Calculated properties

Q: What does r²SCAN give for SnSi2O6 (space group C222) (P2 order with 33% unlike pairs) (remark: doubtful: a label or description may not fit the structure that was computed)?
A: The total energy with respect to the C222 configuration with 67% unlike-atom pairs is 21.14 meV/atom.